Computed values

## ZrO2 [Pca21], Cu on Zr's site, with the pure elements as reservoirs
HSE06 results
remark: a hybrid suits this metal reservoir poorly; not checked against measurements
defect formation energy at the valence band maximum (q = -2): 14.72 eV
defect formation energy at the valence band maximum (q = -3): 18.59 eV

## Mg-substituted polar orthorhombic Hf₀.₅Zr₀.₅O₂ with Mg on 3.12% of cation sites and 1.56% of the O sites vacant to compensate it, (001) film, +2% epitaxial strain, one Zr₁₆Hf₁₅MgO₆₃ SQS supercell
r2SCAN+rVV10 results
remark: not checked against measurements
direction-averaged clamped-strain static permittivity: 25.1
out-of-plane static dielectric constant at fixed strain: 26.3
average high-frequency dielectric constant ε∞: 4.81
long-axis (a) static dielectric constant, strain-clamped: 20.9
b-axis static k value at fixed strain: 28.0
low-frequency dielectric constant along [001], the polar axis, at constant strain: 26.3

## low-density a-InGaZnO₄ (ρ = 4.75 g/cm³), O atom (bonded to 3 In and 1 Zn at 1.97 to 2.37 Å), quenched, defect-free, sample ID 6
r2SCAN results
remark: such values missed their lab check; a learned potential made the glass
NQCC C_Q for ¹⁷O: 2.88 MHz
EFG tensor asymmetry: 0.53

## vacuum-separated HfO₂ (100) slab containing 6 cation planes and constructed from the non-centrosymmetric orthorhombic structure (space group Pca2_1), polar axis c, 1×2 cell, bare, doped with 2 N for O and 1 O vacancy per 51 Å² cell, dopants in the middle layers
LDA on r2SCAN+rVV10 geometries results
remark: not checked against measurements; the doped film is only metastable
nitrogen incorporation energy with uptake of NH₃ and release of H₂O: 3.244 eV per N
absolute value of the change in the vacuum potential jump on dopant incorporation: 0.13 eV

## clean (110) surface of tungsten, reaction SiH3(NSi2H6) → Si3NH7* + H* + H* (in which further bonds part too), supercell area 1.13 nm², p_gas = 10 Pa
transition-state theory on rev-vdW-DF2//r2SCAN+rVV10 results
remark: this method missed its lab check on sticking probabilities; assumes that the H is carried off; no saddle was found; other bonds change too; the path is probably at a poor site; with estimated vibrations
log10 of the net rate per site in s⁻¹ at 150 °C, for this reaction in the absence of competing ones: -1.8
log10 of the net rate per site in s⁻¹ at 250 °C, for this reaction in the absence of competing ones: 1.1
log10 of the net rate per site in s⁻¹ at 350 °C, for this reaction in the absence of competing ones: 3.0
log10 of the net rate per site in s⁻¹ at 450 °C, for this reaction in the absence of competing ones: 4.1

## the reaction SiH4* → SiH3* + H* on Ni/Si-terminated NiSi(111) precovered with 1.9 acac per nm², 1.54 nm² cell, acac: acetylacetonate
RPBE//rev-vdW-DF2 results
remark: the clean surface's cell may differ in width; the clean surface's value is doubtful
ΔΔE_TS (covered − clean, each vs. gas phase): 0.19 eV

## gaseous MoO2(acac), name: (acetylacetonato)dioxomolybdenum
B2GP-PLYP-D3(BJ)//ωB97X-D3(BJ) results
remark: not checked against measurements
IE_v: 7.26 eV
adiabatic ionization energy: 6.90 eV
VEA: 0.89 eV

## the gas-phase dissociation Ge(O)H → GeO + H
r2SCAN-D4//ωB97X-D3(BJ) results
remark: not checked against measurements
bond dissociation energy at 0 K: 0.85 eV

## Al [Fm-3m], cleavage on the (110) plane, cut between atomic planes 1.41 Å apart
r2SCAN results
broken-bond density: 53.3 per nm²
longitudinal elastic constant normal to the plane: 154 GPa

## wurtzite GaN with Zr on 6.25% of the cation sites and compensating vacancies on 2.08% of the cation sites, stress-free, one quasi-random Ga44Zr3N48 cell, single domain
r2SCAN results
remark: not checked against measurements
elastic constant C11: 326 GPa
elastic constant C12: 130 GPa
elastic constant C13: 97 GPa
elastic constant C33: 345 GPa
elastic constant C44: 87 GPa

## transition state 3 in the aqueous-phase Y–O scission of the Y₂O₃ model cluster Y(OH)F(H₂O)-OY(OH)₂(H₂O) by H₃PO₄, 3 further explicit waters, etchant at 1 mol/L, a path on which the metal first binds the new group; at this point: H transfer
B3LYP-D4/C-PCM results
d(Y–O) for the bond to the leaving group: 2.487 angstrom
magnitude of the imaginary vibrational frequency: 855 cm-1

## α-cristobalite SiO2(101) with 4.9 single silanols per nm², Mg atom (in H2MgN; bonded to N, and to 2 O of the surface) of the adsorbed product of the step O-Mg(C5H5)* + NH3 → O-Mg(NH2)* + CpH (earlier: MgCp2 binds at O-H and loses Cp as CpH), coverage 0.61 per nm²
r2SCAN on r2SCAN+rVV10 geometries results
remark: the product may have lower forms
ground-state Bader charge of Mg: 1.67 e
Bader charge of Mg with the core hole (hole charge included): 2.26 e
Bader electrons gained by the adsorbate upon core-hole creation (overestimates the charge transfer): 0.21